First-principles data

With optB88-vdW//rev-vdW-DF2, we obtain for IrF6 adsorbed on Ir(211) precovered with 11.0 F per nm² (1.09 nm² cell) (remark: the same calculation in rev-vdW-DF2 missed its lab check on clean surfaces; the layer rearranges into a higher form than its reference, and a lower one may exist; an adsorbed state may be short-lived; it binds differently on the clean surface) a change in E$_{ads}$ with respect to the pristine surface (positive = less strongly bound) of 2.33 eV.
Calculations on gaseous Ta(allyl)Cl4 (name: (allyl)tetrachlorotantalum) with binary-encounter-Bethe (BEB) theory on G0W0 levels//ωB97X-D3(BJ) (remark: not checked against measurements) yield an electron-impact total ionization cross section (TICS) at 10 eV of 0.0626 Å², an electron-impact total ionization cross section (TICS) at 12 eV of 0.690 Å², an electron-impact total ionization cross section (TICS) at 15 eV of 3.95 Å², an electron-impact total ionization cross section (TICS) at 20 eV of 10.3 Å², an electron-impact total ionization cross section (TICS) at 30 eV of 18.8 Å² and an electron-impact total ionization cross section (TICS) at 50 eV of 25.2 Å².
Calculations on amorphous gallium zinc oxide (5:1 Ga:Zn) with one O replaced by Cl (O site with bonds to Ga (1.81, 1.92 Å) and Zn (2.02 Å) before defect formation, ε$_{F}$ at the CBM, μ = ½E(Cl$_{2}$) and ½E(O$_{2}$)) with hybrid DFT (HSE06) (remark: a learned potential made the glass; not checked against measurements; one site in one model) yield an energy required to form the defect in charge state +1 of 2.75 eV.
With rev-vdW-DF2, we obtain for the band of the symmetric C-H stretch of CH3 bonded to C (one mode per cell) at the reacting site before the step Et* → CH2=CH2* + H* (earlier: Et is adsorbed alone) on uncovered (0001) face of ruthenium (1.0 nm² surface cell) an avg. bond length (stretching bonds) of 1.104 Å.
With r2SCAN+rVV10, we obtain for a slab model of the orthorhombic Pca21 HfO$_{2}$ (001) surface (free-standing, 6 cation layers) (polar direction c, O → 2 F exchanges at a density of 1 per 26 Å² per surface, face signs follow the as-cut polarization) (remark: not checked against measurements; the film left that phase as it relaxed, and what it became depends on the search; rough, as the bare film leaves this phase) a formation energy of the F-substituted slab from the clean slab and HF with loss of H$_{2}$O, per O replaced by 2 F (negative if favourable) of -2.960 eV.
Calculations on a surface Al atom (bonded to 5 O, and to C of the adsorbate; 1.4 Å below the adsorbate-free surface's top heavy atom) beside reacted AlMe3 (split into C2H6Al (on Al and O) and CH3 (on Al)) on hydroxylated (1$\bar{1}$02) surface of α-Al$_{2}$O$_{3}$ with OH coverages of 4.1 nm⁻² (terminal) and 4.1 nm⁻² (bridging) (adsorbed at a surface density of 0.82 × 10¹⁴ per cm²) with r2SCAN ΔSCF on r2SCAN+rVV10 geometries (remark: its lab check passed, but had no case like this; other products may be lower) yield an Al 2p3/2 binding energy shift relative to the substrate peak of -0.27 eV, an initial-state contribution to the Al 2p3/2 core-level shift relative to the substrate peak of -0.29 eV and an Al 2p3/2 core-level shift from the substrate line (final-state part only) of 0.02 eV.
With HSE06 on r2SCAN geometries, we obtain for an O atom (bonded to 4 In; 3.61 Å from the defect) at an O vacancy holding one H (charge -1; as H on metal; the missing O was bonded to 1 In and 2 Ga; nearest metals In at 1.5 Å, Ga at 2.1 Å, Ga at 2.1 Å, In at 3.2 Å and Ga at 3.4 Å) in amorphous indium-gallium oxide (2:1 In:Ga) (remark: such values missed their lab check; a learned potential made the glass; the structure isn't a minimum in HSE06; it may ionize in a larger cell; metals trap two of the electrons, and in HSE06 such forms are almost never as stable as charge +1) a C_Q(¹⁷O) of 1.49 MHz.
Calculations on a freestanding 0.71-nm-thick (111)-oriented thin film of metallic silver (Ag) (Fm$\bar{3}$m) (slab of 3 atomic layers, ordered N adlayer (6.9 atoms/nm²) on the top surface) with RPBE on rescaled r2SCAN geometries (remark: this method missed its lab check on elements' work functions) yield a mean work function φ (upper and lower surfaces) of 5.06 eV.
Calculations on SiH3(NMe2) adsorbed on fluorinated monoclinic ZrO2(001), with 7.5 bridging F per nm² (molecular adsorbate, areal density 0.93 nm⁻²) with r2SCAN+rVV10 yield a slab deformation energy of 0.29 eV, an E$_{def}$(adsorbate) of 0.35 eV, an interaction energy between the deformed adsorbate and the deformed surface of -1.89 eV and a ΔE$_{c}$,nl on adsorption (nonlocal dispersion term) of -0.43 eV.
Calculations on an O vacancy with 2 of its neighboring O swapped for 2 N, near the a-HfO$_{2}$/a-InGaZn$_{4}$O$_{7}$ interface (d$_{int}$ = 0.2 Å (in a-HfO$_{2}$, from interface #1)) with hybrid DFT (HSE06) (remark: one site in one model; one charge is only metastable; the glass itself may hold the carrier; involves a charge at which two N have bonded as N2 or its anion; the defect moves or rebonds away from this site; its depth differs with its charge; this method missed its lab check) yield a defect level (+5/+4) above E$_{V}$ of a-InGaZn$_{4}$O$_{7}$ of 2.92 eV, a defect level (+5/0) above E$_{V}$ of a-InGaZn$_{4}$O$_{7}$ of 2.54 eV, a defect level (+4/+3) above E$_{V}$ of a-InGaZn$_{4}$O$_{7}$ of 2.52 eV and a defect level (+3/+2) above E$_{V}$ of a-InGaZn$_{4}$O$_{7}$ of 2.53 eV.
Calculations on BaTiO$_{3}$ in the perovskite structure with 1 La and 1 N substituting for Ba and O, respectively, per 8 f.u. (minimum-energy configuration among those sampled, fully optimized, Cm symmetry, a ≤ b ≤ c in pseudocubic notation) with DFT (LDA) (remark: not checked against measurements) yield an a-axis lattice constant of 3.932 Å, a lattice constant b of 3.932 Å, a cell length c of 3.955 Å, a V/f.u. of 61.13 Å3, a mean octahedron–anion–octahedron bond angle of 174.4 deg and a largest cell-angle deviation Δθ$_{max}$ from 90° of 0.1 deg.
Calculations on the reaction O-SiH3* + Me2NNH2 → O-SiH2(NHNMe2)* + H2 (co-reactant's ligand exchange; following O-H* + SiH3(NiPr2) → O-SiH3* + HNiPr2; the grafted Si is bonded to one O of the surface) on α-cristobalite SiO$_{2}$(101) with a single-silanol surface concentration of 4.9 × 10¹⁴ cm⁻² (cell area 1.63 nm²) with transition-state theory on rev-vdW-DF2//r2SCAN+rVV10 (remark: r2SCAN+rVV10 missed its lab check on barriers) yield a log10 of the first-order rate constant in s⁻¹ for barrier crossing from the adsorbed state at 300 °C of -0.2 and a log10 of the first-order rate constant in s⁻¹ for barrier crossing from the adsorbed state at 400 °C of 1.5.
With r2SCAN ΔSCF on r2SCAN+rVV10 geometries, we obtain for an O atom (bonded to C, and to 2 La of the surface) of intact adsorbed acetic acid on adsorbate-free hexagonal La$_{2}$O$_{3}$(0001) (adsorbed at a surface density of 0.83 × 10¹⁴ per cm²) (remark: its lab check passed, but had no case like this; the substrate's O line converged slowly; at best metastable, as a reacted form is lower; a little less sure, as it converged slowly) an O 1s binding energy shift relative to the substrate peak of 1.75 eV and an O 1s core-level shift from the substrate line (final-state part only) of 1.17 eV.
Calculations on the bimolecular gas-phase exchange Co(CH$_{2}$CHCH$_{2}$)(CO)$_{3}$ + TiCl$_{4}$ → CoCl(CO)$_{3}$ + Ti(CH$_{2}$CHCH$_{2}$)Cl$_{3}$ with PW6B95-D3(BJ)//ωB97X-D3(BJ) (remark: not checked against measurements) yield an enthalpy of the transition state at 298 K relative to the separated reactants for step 1 of 2 on the triplet pathway of 82.7 kJ mol⁻¹.
With ωB97M-V//ωB97X-D3(BJ), we obtain for the gas-phase dissociative ionization e⁻ + Ti(C5Me5)H3 → TiH3 + C5Me5⁺ + 2 e⁻ (remark: not checked against measurements) a minimum energy thermochemically required for the reaction at 0 K of 10.63 eV.
Calculations on Ta replacing Al (Ta$_\text{Al}$) in platinum dialuminide (PtAl$_{2}$) (Fm$\bar{3}$m) with RPBE on r2SCAN geometries (remark: not checked against measurements) yield a solution energy of Ta relative to bulk Ta and bulk Al of 1.39 eV.
Calculations on (100) cleavage of beryllium telluride (BeTe) (F$\bar{4}$3m) (interlayer spacing 1.42 Å at the cut, Be termination on one face and Te on the other) with DFT (r2SCAN) (remark: on a k-mesh that may miss the band edges) yield a theoretical E$_{g}$ (rigid opening δ = 1.05 Å) of 0.16 eV, a theoretical E$_{g}$ (rigid opening δ = 1.4 Å) of 0.00 eV, a theoretical E$_{g}$ (rigid opening δ = 1.9 Å) of 0.00 eV, a theoretical E$_{g}$ (rigid opening δ = 2.6 Å) of 0.00 eV and a theoretical E$_{g}$ (rigid opening δ = 3.6 Å) of 0.00 eV.
With PBEsol in Quantum ESPRESSO on r2SCAN+rVV10 geometries, we obtain for a tetragonal P4mm BaTiO$_{3}$(001) ferroelectric capacitor with Pt(001) electrodes under short-circuit boundary conditions (N = 17 cation planes, BaO-ended film, epitaxially strained fcc Pt electrodes, abrupt interfaces, one polar domain) (remark: not checked against measurements) an electric field across the film thickness (negative when opposing the polarisation) of 1.3 MV/cm.
With hybrid DFT (HSE06), we obtain for N replacing O neighboring Mo replacing In (N$_\text{O}$–Mo$_\text{In}$) in cubic diindium trioxide (charge +1, spin 1/2, on the In site with 6 O at a mean 2.19 Å, about C1 symmetry, nucleus: N with 1 Mo at 1.76 Å and 3 In at 2.25 to 2.46 Å, part of the defect, 1.76 Å from the atom with the most spin) a p-orbital spin population in the atom's PAW sphere of -0.060 electrons.
Calculations on Al on Sc's site next to a vacancy of O in cubic Sc2O3 (Ia-3) (charge +2, on the Sc site with 6 O at 2.08 to 2.16 Å) with DFT (r2SCAN) yield an O Bader charge (mean of 2 atoms, 1.8 Å from defect centre) of -1.50 e, an O Bader charge (one atom, 2.3 Å from the defect center) of -1.48 e, an O Bader charge (one atom, 2.5 Å from the defect center) of -1.48 e, a Sc Bader charge (mean of 2 atoms, 2.8 Å from defect centre) of 2.03 e, an O Bader charge (one atom, 2.8 Å from the defect center) of -1.49 e and an O Bader charge (one atom, 3.1 Å from the defect center) of -1.39 e.
With ωB97M-V//r2SCAN+rVV10, we obtain for the ligand transfer F* + TiCl4 → Cl* + TiFCl3, which hands Cl to a top Sc atom (originally bonded to 5 F) on fivefold-coordinated site on ScF$_{3}$(100) (1.62 nm² supercell) (remark: r2SCAN+rVV10 missed its lab check on barriers; a higher saddle may lie on the way; a lower path may exist) an activation energy from the adsorbed state of 0.79 eV, a transition-state energy relative to the separated reactants of -0.99 eV and a barrier for the reverse step, starting from the adsorbed products of 0.02 eV.
Calculations on a neutral In atom on Ge's site in (2×1) phase of H-covered Ge(001) (1.28 nm² supercell) with r2SCAN+rVV10 (remark: this method missed its lab check) yield an energy change on moving the atom from the ninth to the sixth layer of 0.00 eV and a 9th-layer-to-top-layer segregation energy with that site's H lost as gas-phase ½ H$_{2}$, negative meaning favourable of -0.14 eV.
Calculations on an ordered monolayer of the amine C4H11N (R-NH2 → RNH2*, R = butyl) on clean Rh(111) single-crystal surface with optB88-vdW on rev-vdW-DF2 geometries (remark: this kind of calculation missed its lab check) yield a most favourable monolayer density in terms of energy per molecule (of 4.02, 4.6 and 5.36) of 4.02 molecules/nm².
Calculations on interstitial H neighboring a Si antisite on the C site (H$_\text{i}$–Si$_\text{C}$) in 4H-carborundum (P6$_{3}$mc) (at the k site of the C sublattice, magnetization 0 μB (charge state +1) and 1 μB (charge state 0), metastable geometry in charge state 0) with DFT (r2SCAN) (remark: one charge is never the lowest (negative U)) yield a ΔQ (+1/0) of 0.91 amu^½ Å and a maximum atomic displacement between charge states +1 and 0 of 0.32 Å.
With HSE06 ΔSCF, we obtain for a Zn atom (bonded to 4 O at 1.91 to 2.00 Å; 2.4 Å from the defect's centre; 6.6 Å into the amorphous In3GaZn2O8 from the interface) at interstitial H (charge +1; 6.8 Å into the amorphous In3GaZn2O8 from the interface) in a stack of non-crystalline Al$_{2}$O$_{3}$ layer over a non-crystalline In$_{3}$GaZn$_{2}$O$_{8}$ underlayer (remark: atoms' shifts narrowly missed their lab check; one small model of the interface) a defect-induced shift in the Zn 2p binding energy of the same atom of 0.83 eV.
With optB88-vdW on rev-vdW-DF2 geometries, we obtain for an ordered monolayer of the carboxylic acid C12H25NO2 (R-COOH → RCOO* + ½ H2, R = 11-aminoundecyl) on clean Ta(110) single-crystal surface (grafting density 5.21 molecules/nm², 2 per simulation cell) (remark: not checked against measurements; noisy by about 0.05 eV) a work function Φ of the uncoated substrate of 4.99 eV.
Calculations on gaseous Mo(CH3O)Br3 with ωB97M-V//ωB97X-D3(BJ) yield a ground-state spin multiplicity of 3.
Calculations on gallium on the hafnium site near the interface of a-HfO$_{2}$ on a-InGa$_{3}$Zn$_{2}$O$_{8}$ (distance to interface 2 = 1.5 Å, in a-HfO$_{2}$, O coordination number 6) with hybrid DFT (HSE06) (remark: one site in one model; a metastable level; includes a wider rearrangement of the stack; involves a charge at which the stack's own anions bond to each other; this method missed its lab check) yield a defect level (+1/0) above E$_{V}$ of a-InGa$_{3}$Zn$_{2}$O$_{8}$ of 1.41 eV, an E$_{C}$ − E$_{t}$ (+1/0, a-InGa$_{3}$Zn$_{2}$O$_{8}$) of 1.45 eV, a defect level (+1/0) above E$_{V}$ of a-HfO$_{2}$ of 1.34 eV and an E$_{C}$ − E$_{t}$ (+1/0, a-HfO$_{2}$) of 4.22 eV.
With DFT (LDA), we obtain for polar Pca2₁ Hf$_{0.5}$Zr$_{0.5}$O$_{2}$ containing Er on 6.25% of cation sites together with compensating O-site vacancies on 1.56% of O sites ((001) film, +2% biaxial strain, one Hf$_{15}$Zr$_{15}$Er$_{2}$O$_{63}$ SQS, lowest-barrier unconstrained switching path found, 32 f.u.) (remark: not checked against measurements; the path passes a structure below both polar states; may be too low; its saddle is one of uniform reversal) a ferroelectric switching barrier of 17.1 meV per formula unit.
With r2SCAN with HSE06 band edges, we obtain for Rh on In's site in InAl3P4 (P-43m) (an ordered alloy, in the growth that favours it most, with chemical potentials relative to the elements of -1.3 eV for Rh and -0.3 eV for In) (remark: not checked against measurements) a defect formation energy at the valence band maximum (q = +2) of 1.55 eV, a defect formation energy at the valence band maximum (q = +1) of 1.86 eV, a defect formation energy at the valence band maximum (q = 0) of 2.77 eV, a defect formation energy at the valence band maximum (q = -1) of 4.10 eV, a defect formation energy at the valence band maximum (q = -2) of 6.47 eV and a defect formation energy E^f for a mid-gap Fermi level of 2.77 eV.
Calculations on the reaction Al(CH3)3Br* → Al(CH3)3* + Br* on Al-terminated D023-ZrAl3(110) with RPBE//rev-vdW-DF2 (remark: only an estimate, as no saddle converged) yield an activation energy (E$_{a}$) relative to the adsorbed reactant state of 0.10 eV.
With hybrid DFT (HSE06), we obtain for La- and V-codoped o-HfO$_{2}$ (Pca2₁), La at 3.12% and V at 3.12% of the cation sublattice (stress-free, Hf$_{30}$LaVO$_{64}$ SQS supercell, one configuration) (remark: not checked against measurements) an orientationally averaged ε$_{∞}$ of 4.47.